compound, space group, system, functional, remark, result
InGaZnO4, P2/m, "Al on Zn's site next to a vacancy of In, Ga and Zn ordered in rows, charge -1, spin 1/2, on the In site with 6 O at a mean 2.19 Å, about Cs symmetry, nucleus: In with 6 O at 2.11 to 2.29 Å, 3.97 Å from the atom with the most spin, mean of 2 alike", PBEsol on HSE06 geometries, the isotropic part lacks core polarization, isotropic part of the ¹¹⁵In hyperfine interaction -13.6 MHz; axial hyperfine parameter b for indium-115 (with A∥ = a + 2b) 0.18 MHz
amorphous In-Ga-Zn oxide (In:Ga:Zn = 3:1:1), -, "O atom (bonded to 2 In and 2 Zn; 3.27 Å from the defect) at an O vacancy (charge +2; the missing O was bonded to 2 In, 1 Ga and 1 Zn; nearest metals Zn at 2.1 Å, In at 2.5 Å, In at 2.5 Å, Ga at 2.7 Å and In at 3.5 Å)", HSE06 on r2SCAN geometries, such values missed their lab check; a learned potential made the glass; includes a lasting rearrangement of the glass, ¹⁷O NMR quadrupolar coupling parameter C_Q 1.36 MHz
monoclinic hafnia, -, "strontium at the hafnium position (Sr_Hf), net spin 2 μB at charge +2 and 1 μB at charge +1, in a metastable form at charge +1", DD-r2SCAN, "the host also self-traps holes; from an extrapolated curve; such barriers missed their lab check, and real ones can be far lower", classical barrier for hole capture at charge state +1 (configuration-coordinate diagram) 0.03 eV; Marcus barrier for hole capture in charge state +1 0.04 eV
CH2NH* → CH2* + NH* on Mo(321), -, -, RPBE//rev-vdW-DF2, -, energy barrier for the surface reaction from the adsorbed initial state 0.83 eV; transition-state energy referenced to the vapor-phase reactant -1.02 eV
HCl adsorbed on bare zinc-blende ZnS(110), -, "coverage 0.82 per nm², intact", r2SCAN+rVV10, this method missed its lab check, "adsorption energy, negative when adsorption is favourable -0.59 eV"
(101)-oriented alpha-cristobalite SiO2 with 4.9 Q3 Si-OH surface sites per nm², -, "band of the torsion of CH3 bonded to C (one mode per cell) at the reacting site after the step O-H* + Mo(NtBu)2(NMe2)2 → O-Mo(NtBu)2(NMe2)* + HNMe2, 1.6 nm² cell", rev-vdW-DF2, such values missed their lab check in r2SCAN+rVV10; the product may have lower forms, harmonic frequency 278 cm⁻¹
bare Ru(0001), -, "reaction MoO2Cl2 → MoO2Cl* + Cl* at a full inhibitor layer of ethanol (bound by EtOH → C2H5O* + ½ H2; 5.7 per nm²), less one molecule per cell,, 1.57 nm² cell", optB88-vdW//r2SCAN+rVV10, "not checked against measurements; the inhibitors move aside, over an unknown barrier", "ΔE, separated reactants → adsorbed products -2.63 eV"
reaction of adsorbed acac with adsorbed O to give adsorbed CH3C(O)CHC(CH2)O and OH on Rh(111), -, acac: acetylacetonate, harmonic transition-state theory on RPBE//rev-vdW-DF2, -, "log10 k_fwd (s⁻¹ per site, unit coverages) at 200 °C 2.6; log10 k_fwd (s⁻¹ per site, unit coverages) at 300 °C 4.5; log10 k_fwd (s⁻¹ per site, unit coverages) at 400 °C 5.9; common logarithm of the rate constant of the back reaction in s⁻¹ per site, at 300 °C and unit coverages 4.0"